We ran transition-state theory on optB88-vdW//r2SCAN+rVV10 on MoOF4 adsorbed on a full inhibitor layer of butanethiol (bound by BuSH → C4H9* + S* + ½ H2; 2.7 per nm²), less one molecule per cell, on pristine W(110) (supercell area of 1.48 nm²) (remark: not checked against measurements; with estimated vibrations) and found that its molecular desorption activation energy from the local Arrhenius slope at 400 °C is 3.49 eV, its 250 °C rate constant for desorption as the intact molecule, as log10(k/s⁻¹) is -15.2, its 400 °C rate constant for desorption as the intact molecule, as log10(k/s⁻¹) is -7.6 and its 550 °C rate constant for desorption as the intact molecule, as log10(k/s⁻¹) is -2.9.
We ran r2SCAN on an O atom (bonded to 1 Ga and 3 Zn; 3.40 Å from the defect) at an O vacancy holding one H (charge +1; as H on metal; the missing O was bonded to 1 In and 2 Zn; nearest metals Zn at 1.8 Å, Zn at 1.9 Å, In at 2.8 Å, Zn at 2.8 Å and Zn at 3.3 Å) in amorphous multicomponent oxide with In, Ga and Zn cations in a mole ratio of 1:1:2 (remark: such values missed their lab check; a learned potential made the glass; the sign means little, as η is near 1) and found that its C_Q (e²qQ/h) of ¹⁷O is 2.92 MHz and its asymmetry η_Q of the quadrupole coupling tensor is 0.98.
When H atom loss from gaseous WHCl to form WCl is calculated with ωB97M-V//ωB97X-D3(BJ) (remark: not checked against measurements), the bond strength (BDE, 0 K) is 3.03 eV.
We ran rev-vdW-DF2 on the band of the Si-O stretch of OH bonded to Si (mixed with the motion of the slab's own bonds; the higher in wavenumber of 2 such; one mode per cell) at the reacting site after the step Hf-O-H* + ZrCl4 → Hf-O-ZrCl3* + HCl (earlier: HfCl4 binds at O-H and loses Cl as HCl, then H2O replaces the grafted group's Cl with OH, releasing HCl (three times)) on Q³ α-cristobalite SiO₂(101) surface (4.9 SiOH nm⁻²) (simulation cell of 1.6 nm²) (remark: not checked against measurements; the product may have lower forms) and found that its integrated IR absorption intensity per cell, polarised along the surface normal is 10 km/mol.
When O loss from adsorbed MoO₂(NH₃) to give MoO(NH₃)* and O* on β-Mo₂N(001) with Mo/N termination is calculated with rev-vdW-DF2, the d_TS(Mo-O), breaking bond is 3.06 Å, the ν_imag of the transition state (magnitude, slab frozen) is 106 1/cm, the Q_ads^TS (Bader, net) is -1.02 e and the ZPE correction to the forward barrier is -0.03 eV.
We ran CCSD(T)//PBE0-D3(BJ) on the gas-phase reaction NbI5 → NbI4 + I (remark: not checked against measurements) and found that its Δ_rH(298 K) is 131.1 kJ/mol.
We ran r2SCAN with spin–orbit coupling + Boltzmann transport with a constant mean free path on shandite (Ni₃Pb₂S₂) (structure optimized with r2SCAN) (remark: the same calculation in r2SCAN missed its lab check) and found that its ordinary Hall coefficient R_0 at 295 K in a weak field parallel to a (negative for electron-like carriers) is -5.44 ×10⁻¹⁰ m³/C, its R_H (ordinary, B → 0, B ∥ c, T = 295 K, negative if electron-like) is -5.74 ×10⁻¹⁰ m³/C and its low-field ordinary Hall constant at 295 K, averaged over field directions (positive if hole-like) is -5.54 ×10⁻¹⁰ m³/C.
We ran HSE06 (partly with r2SCAN force constants) + T-matrix and Boltzmann transport on Mo incorporated on the In sublattice in cubic indium sesquioxide (In(C2) site, q = +3, without phonon-carrier scattering, n_def = 1e20 cm⁻³) (remark: the same calculation in r2SCAN missed its lab check on dopants that give free carriers) and found that its lattice thermal conductivity κ_L at 300 K in the mass-only approximation for defect scattering is 12.7 W/m·K.
We ran r2SCAN+rVV10 on an adatom of Pd on free-standing monolayer 2H-MoSe2 (remark: the carrier is lower when delocalised; such values missed their lab check) and found that its E(0/-1) - E_VBM is 2.27 eV, its E_CBM - E(0/-1) is -0.70 eV and its ε(0/-1) vs. vacuum is -3.31 eV.
When the reaction O-Ta(NtBu)(NEt2)2* + H2O → O-Ta(NtBu)(NEt2)(OH)* + HNEt2 (co-reactant's ligand exchange; following O-H* + Ta(NtBu)(NEt2)3 → O-Ta(NtBu)(NEt2)2* + HNEt2; the grafted Ta is bonded to two O of the surface) on amorphous InGaZnO₄ surface with an OH density of 6.9 nm⁻² (surface supercell of 1.16 nm²) is calculated with rev-vdW-DF2//r2SCAN+rVV10 (remark: r2SCAN+rVV10 missed its lab check on barriers; a higher saddle may lie on the way; one patch of a glass that a learned potential made; the reference surface relaxed to a lower form), the E_a (relative to the adsorbed state) is 0.82 eV, the transition-state energy relative to the separated reactants is -0.08 eV and the barrier for the back reaction of the adsorbed products is 0.63 eV.
When the gas-phase reaction HfCpCl3 + SiH(OSiH3)3 → Hf(Si(OSiH3)3)Cl3 + CpH (second reactant: a molecular model of a hydride; surface modeled: silica) is calculated with r2SCAN-D4//ωB97X-D3(BJ) (remark: not checked against measurements; the saddle lies below the separated products; another of the model's groups binds in the highest saddle, which may lie too low), the activation enthalpy at 298 K relative to the separated reactants on the singlet surface is 228.0 kJ/mol.
We ran B2GP-PLYP-D3(BJ)//ωB97X-D3(BJ) on the gas-phase dissociative electron attachment e⁻ + SnMe3(OSiH3) → SnMe3 + SiH3O⁻ (remark: not checked against measurements) and found that its thermochemical threshold at 0 K is 1.27 eV.